{"formula": "low quartz (silica)", "case": "Ir_Si, charge -3, spin 1, about C1 symmetry, nucleus: Ir with 4 O at 1.91 to 2.18 Å and 1 Si at 2.23 Å, part of the defect and with the most spin", "xc": "HSE06", "remark": "the ground state is unsure", "N↑ − N↓ in the atom's Voronoi cell [electrons]": 1.490, "Ns↑ − Ns↓ in the atom's PAW sphere [electrons]": 0.265, "site-projected net spin of p character (PAW sphere) [electrons]": 0.013, "integrated d spin density inside the atomic PAW sphere [electrons]": 1.326, "atomic f spin population ρf (PAW sphere) [electrons]": 0.001}
{"formula": "4H-silicon carbide", "sg": "P63mc, hexagonal", "case": "C_i, 4H polytype, charge +1, spin 1/2, about C1 symmetry, nucleus: Si with 4 C at 1.82 to 1.87 Å, 1.82 Å from the atom with the most spin", "xc": "HSE06", "N↑ − N↓ in the atom's Voronoi cell [electrons]": 0.023, "Ns↑ − Ns↓ in the atom's PAW sphere [electrons]": 0.003, "site-projected net spin of p character (PAW sphere) [electrons]": 0.005, "integrated d spin density inside the atomic PAW sphere [electrons]": 0.009}
{"formula": "diamond cubic silicon", "case": "W_Si, charge 0, spin 1, about Td symmetry, nucleus: Si with 4 Si at 2.36 Å, 3.88 Å from the atom with the most spin, mean of 12 alike", "xc": "r2SCAN on HSE06 geometries", "N↑ − N↓ in the atom's Voronoi cell [electrons]": 0.021}
{"formula": "m-hafnium oxide", "case": "V_O-V_O complex, charge +1, spin 1/2, on the O site with 4 Hf at a mean 2.20 Å and the O site with 3 Hf at a mean 2.08 Å, about C1 symmetry, nucleus: Hf with 6 O at 2.03 to 2.23 Å, 5.19 Å from the atom with the most spin", "xc": "r2SCAN on HSE06 geometries", "N↑ − N↓ in the atom's Voronoi cell [electrons]": 0.034}